* (101)-oriented alpha-cristobalite SiO$_2$ with a silanol number of 4.9 OH/nm2 (all single silanols), reaction O-SiH3* + H2Se → O-SiH2(SeH)* + H2 (co-reactant's ligand exchange; following O-H* + SiH3(NiPr2) → O-SiH3* + HNiPr2; the grafted Si is bonded to one O of the surface), A$_{cell}$ = 1.63 nm²: r2SCAN+rVV10 (remark: not checked against measurements) adsorption energy before reaction (negative if bound) -0.39 eV, reaction energy (from the separated reactants to the separated products) -0.72 eV, reaction energy (from the separated reactants to the separated products, at the best site found) -0.82 eV, reaction energy (from the separated reactants to the adsorbed products, before desorption) -0.81 eV, desorption energy of the gaseous product 0.09 eV
* Si(100)-(2×1), with one H on each dimer atom, etch step (*Si)2(*SiH)Si• + CH3Cl(g) → (*Si)2(*SiH)SiCl + CH3(g) (the dangling bond taking Cl from CH3Cl), 1.18 nm² cell: HSE06-D3(BJ)//r2SCAN+rVV10 with a CCSD(T) cluster correction (remark: not checked against measurements) adsorption energy before reaction (negative if bound) -0.26 eV, reaction energy (from the separated reactants to the separated products) -0.56 eV, reaction energy (from the separated reactants to the adsorbed products, before desorption) -0.62 eV, desorption energy of the gaseous product 0.06 eV
* Ge(110), with one H on each top Ge atom, etch step (*Ge)(*GeH)GeBr2 + HBr(g) → (*Ge)GeBr3 + *GeH2 (HBr breaking the Ge-Ge chain bond; once the site has reacted with 1 HBr), 1.36 nm² cell: rev-vdW-DF2//r2SCAN+rVV10 (remark: not checked against measurements) adsorption energy before reaction (negative if bound) -0.24 eV
* β-Si$_3$N$_4$(0001) surface with 6.0 NH$_2$/nm² and 6.0 NH/nm², reaction Si-N-H* + TaCl5 → Si-N-TaCl4* + HCl (next cycle's ligand exchange; following N-H* + SiCl4 → N-SiCl3* + HCl and then N-SiCl3* + NH3 → N-SiCl2(NH2)* + HCl and then N-SiCl2(NH2)* + NH3 → N-SiCl(NH2)2* + HCl and then N-SiCl(NH2)2* + NH3 → N-Si(NH2)3* + HCl; the grafted Si is bonded to one NH of the surface), A$_{cell}$ = 1.50 nm²: HSE06-D3(BJ)//r2SCAN+rVV10 with a ωB97M-V cluster correction (remark: not checked against measurements) adsorption energy before reaction (negative if bound) -1.97 eV, reaction energy (from the separated reactants to the separated products) -0.89 eV, reaction energy (from the separated reactants to the adsorbed products, before desorption) -1.21 eV, desorption energy of the gaseous product 0.33 eV